[harmonic transition-state theory on optB88-vdW//rev-vdW-DF2] *CH₂C(OH)CHCO → *CH₂C(O)CHCO + *H over Rh(100) (remark: the same calculation in rev-vdW-DF2 missed its lab check on barriers): log10 of the forward rate constant in s⁻¹ (200 °C) = 9.4, log10 of the forward rate constant in s⁻¹ (300 °C) = 10.0, log10 of the forward rate constant in s⁻¹ (400 °C) = 10.5, log10 of the backward rate constant in s⁻¹ (300 °C, per site at unit coverages) = 4.2, log10 of the reaction probability per collision from the gas (300 °C) = 0.0
[r2SCAN on r2SCAN+rVV10 geometries] glassy GeS₂, reaction S-S + NH3 → S-NH2 + H-S of one molecule with one S-S bond, at one 2.06 Å bond picked as typical, with the attacked S bonded to 2 S, and the leaving S to 1 S and 1 Ge at an angle of 96° to the bond (remark: not checked against measurements; a learned potential made the glass): energy of the molecule beside the bond before it reacts (relative to the free gas and the empty glass) = -0.22 eV
[HSE06-D3(BJ)//r2SCAN+rVV10 with a ωB97M-V cluster correction] NH₂-terminated α-cristobalite SiO₂(101) (4.9 groups per nm²), reaction N-H* + SiH2(NEt2)2 → N-SiH2(NEt2)* + HNEt2 (first ligand exchange), 1.63 nm² supercell (remark: r2SCAN+rVV10 missed its lab check on barriers; the surface is metastable, as it has a lower form): activation barrier (from the adsorbed state) = 1.50 eV, transition-state energy (relative to the separated reactants) = 0.54 eV, reverse barrier (from an intermediate) = 1.57 eV, overall barrier (largest rise from any state to a later one, desorption included) = 1.50 eV
[HSE06 hybrid DFT] monoclinic HfO2 (P21/c), In on Hf's site next to Ti on Hf's site, charge 0, spin 1/2, about C1 symmetry, nucleus: O with 1 Ti at 1.89 Å and 2 Hf at 2.15 to 2.19 Å, 2.59 Å from the atom with the most spin (remark: a lower, rearranged state exists): isotropic ¹⁷O hyperfine coupling a = -15.1 MHz, axial ¹⁷O hyperfine coupling b (A∥ = a + 2b) = -12.9 MHz, quadrupole coupling eQVzz/h of ¹⁷O = -2.05 MHz, field-gradient asymmetry η = 0.74, net spin on the atom (in its Voronoi cell) = 0.077 electrons, net s spin on the atom (in its PAW sphere) = 0.002 electrons
[HSE06 hybrid DFT] interstitial H in the SiO₂/Si(111) interface region, depth of 0.1 Å in amorphous SiO₂ from interface 1, 2 Si neighbor(s) in charge state +1, 1 Si neighbor(s) in charge state -1 (remark: one site in one model; a metastable level; this method missed its lab check; includes rebonding): vertical level above valence band of Si (charge 0 to +1) = -0.13 eV, relaxation energy after the vertical transition (charge 0 to +1) = 0.84 eV, mass-weighted displacement ΔQ between the charge states (+1/0) = 4.8 amu^½ Å
[DD-PBE0 on HSE06 geometries] alpha-Al2O3 (R-3c), C on O's site next to Si on Al's site, charge +1, spin 1, about C1 symmetry, nucleus: O with 4 Al at 1.85 to 1.99 Å, 2.66 Å from the atom with the most spin: isotropic ¹⁷O hyperfine coupling a = -9.27 MHz, axial ¹⁷O hyperfine coupling b (A∥ = a + 2b) = -4.00 MHz, quadrupole coupling eQVzz/h of ¹⁷O = 2.28 MHz, net spin on the atom (in its Voronoi cell) = 0.045 electrons
[r2SCAN meta-GGA] VN (Fm3̄m, No. 225), under uniaxial tension along [111], all other stress components relaxed (remark: in r2SCAN the structure is unstable, or nearly so, even before it's strained): Young's modulus (at small strain) = 389 GPa
[optB88-vdW//rev-vdW-DF2] adsorbed CNH₂ → adsorbed CNH + adsorbed H on θ-CuAl₂(101) with Al/Cu termination (remark: not checked against measurements): reaction energy (each species adsorbed separately) = -0.13 eV